Computed values

Task: estimate the DFT-HSE06 result for Mg₃HgS₂SeTe in Cm (remark: doubtful).
Answer: hole effective mass (harmonic mean over directions) 0.650 m0

Task: estimate the TASK result for Cd₂PtO₄ in Pbam.
Answer: hole effective mass (harmonic mean over directions) 1.218 m0

Q: What does mBJ give for Mg₂CdZnTe₄ in R3m?
A: The hole effective mass (harmonic mean over directions) is 0.447 m0.

Task: estimate the rVV10+U result for Zn₃TeS₂ in I2₁2₁2₁.
Answer: hole effective mass (harmonic mean over directions) 0.399 m0

Task: estimate the HSEsol result for Cs2KMoBr3F3 in Fmm2 (remark: doubtful).
Answer: hole effective mass (harmonic mean over directions) 5.331 m0

Q: What does DFT-r2SCAN give for LaY5Sc2O12 in P1 (remark: doubtful)?
A: The hole effective mass (harmonic mean over directions) is 2.236 m0.

Q: What does mBEEF give for ScGa₂AlN₄ in Cmmm (remark: doubtful)?
A: The hole effective mass (harmonic mean over directions) is 0.663 m0.

Task: estimate the DFT-PBEsol result for Fr3LuF6 in I4/m (remark: doubtful: two programs disagree under PBEsol).
Answer: hole effective mass (harmonic mean over directions) 3.171 m0